When barium incorporated on the strontium sublattice (Ba_Sr) in Pb₃SrTe₄ in Cmmm, No. 65 (site fraction 1/4) is calculated with r2SCAN meta-GGA, the a-axis length is 9.353 Å, the lattice parameter b is 13.23 Å, the c is 4.670 Å, the average distance from the dopant site to its 6 nearest neighbors is 3.409 Å and the change in cell volume per atom is 1.065 %.

When germanium incorporated on the gallium sublattice (Ge_Ga) (site 2 of 2) in Ga₃ZnTi₁₂ in P4/mmm, No. 123 (site fraction 1/6) is calculated with r2SCAN meta-GGA, the a-axis length is 4.006 Å, the c is 15.98 Å, the average distance from the dopant site to its 12 nearest neighbors is 2.822 Å and the change in cell volume per atom is -0.191 %.

We ran r2SCAN meta-GGA on nickel incorporated on the platinum sublattice (Ni_Pt) (4-fold site) in PdPt₃Y₂Ge₄ in C222, No. 21 (site fraction 1/9) and found that its a-axis length is 5.988 Å, its lattice parameter b is 6.022 Å, its c is 10.10 Å, its average distance from the dopant site to its 4 nearest neighbors is 2.379 Å and its change in cell volume per atom is -1.067 %.

When arsenic incorporated on the selenium sublattice (As_Se) (next to 4 Cu) in ordered Cu₂Te₀.₅Se₂.₅ in Pmmn, No. 59 (site fraction 1/20) is calculated with r2SCAN meta-GGA, the a-axis length is 7.543 Å, the lattice parameter b is 8.326 Å, the c is 6.625 Å, the average distance from the dopant site to its 4 nearest neighbors is 2.357 Å and the change in cell volume per atom is -0.770 %.

We ran r2SCAN meta-GGA on zinc incorporated on the aluminum sublattice (Zn_Al) (4-fold site) in Al₄PtCa in P2₁/m, No. 11 (site fraction 1/16) and found that its a-axis length is 4.193 Å, its lattice parameter b is 6.772 Å, its c is 8.157 Å, its average distance from the dopant site to its 4 nearest neighbors is 2.630 Å and its change in cell volume per atom is -0.378 %.

When As substituting for Te in Rb3TeF in Pm-3m (1 in 7) is calculated with r2SCAN meta-GGA, the a-axis length is 5.516 Å, the average distance from the dopant site to its 12 nearest neighbors is 3.878 Å and the change in cell volume per atom is -0.396 %.

We ran r2SCAN meta-GGA on antimony incorporated on the tellurium sublattice (Sb_Te) (next to 2 In, 1 La and 3 Sr) in InLaSr₂Te₄ in P2/m, No. 10 (site fraction 1/16) and found that its a-axis length is 8.037 Å, its lattice parameter b is 4.689 Å, its c is 8.279 Å, its average distance from the dopant site to its 6 nearest neighbors is 3.231 Å and its change in cell volume per atom is -0.899 %.

We ran r2SCAN meta-GGA on VTa₂TiSi₈ in C2, No. 5 and found that its a-axis length is 3.503 Å, its lattice parameter b is 13.69 Å and its c is 7.106 Å.